| crystal | symmetry | system | functional | remark | result |
|---|---|---|---|---|---|
| rhombohedral lanthanum aluminate | - | Cu-for-Al substitution, in its lowest form at each charge | r²SCAN | rough, as the host's stress is far from linear; not checked against measurements | relaxation volume (charge -1, Fermi level at the valence band top) 8.3 Å³; relaxation volume (charge -1, Fermi level at the conduction band bottom) 9.3 Å³ |
| ruthenium monosilicide (RuSi) | Pm-3m, No. 221 | C trapped at a vacancy of Si, C next to 1 Si and 4 Ru | r²SCAN | rough, from a coarse k-mesh | relaxation volume 2.2 Å³ |
| c-indium oxide | - | interstitial F atom, in its lowest form at each charge | HSE | not checked against measurements | relaxation volume (charge 0) 8.3 Å³ |
| alpha-Ti | P63/mmc | Au on Ti's site next to a vacancy of Ti, in the lowest form on its migration path | GGA-PBEsol | a rival form or path lies close; this method missed its lab check | relaxation volume -8.3 Å³ |